DFT results

Ba2Ca2Sb2S in I4/mmm by r²SCAN+rVV10 shifted to the HSE06 gap → RI at 589 nm (polarization ⊥ c) 3.56, real part of the refractive index for E ∥ c at 589 nm 3.46
CaBi2ZrO6 in R3 by r²SCAN shifted to the HSE06 gap → RI at 589 nm (polarization ⊥ c) 2.32, real part of the refractive index for E ∥ c at 589 nm 2.26
C7H12O6 in P21 by r²SCAN+rVV10 shifted to the HSE06 gap → principal refractive index at 589 nm (33° from a) 1.57, index of refraction along b at a wavelength of 589 nm 1.59, principal refractive index at 589 nm (axis inclined 19° to c) 1.64
PuOF2 in C2/c by r²SCAN shifted to the HSE06 gap → RI at 589 nm (almost normal to the bc plane) 1.74, index of refraction along b at a wavelength of 589 nm 2.04, principal refractive index at 589 nm (axis inclined 6° to c) 2.24
Cs4ZrO4 in P21/c by r²SCAN+rVV10 shifted to the HSE06 gap → principal refractive index at 589 nm (19° from a) 1.81, index of refraction along b at a wavelength of 589 nm 1.83, principal refractive index at 589 nm (axis inclined 42° to c) 1.83
1:2 ordered perovskite Ba3MgNb2O9 by r²SCAN shifted to the HSE06 gap → RI at 589 nm (polarization ⊥ c) 2.16, real part of the refractive index for E ∥ c at 589 nm 2.13
Fr2KI3 in P-3m1 by r²SCAN+rVV10 shifted to the HSE06 gap → RI at 589 nm (polarization ⊥ c) 1.76, real part of the refractive index for E ∥ c at 589 nm 1.78
C2H8NBr in P21/m by r²SCAN+rVV10 shifted to the HSE06 gap → principal refractive index at 589 nm (axis inclined 44° to c) 1.64, principal refractive index at 589 nm (46° from a) 1.67, index of refraction along b at a wavelength of 589 nm 1.70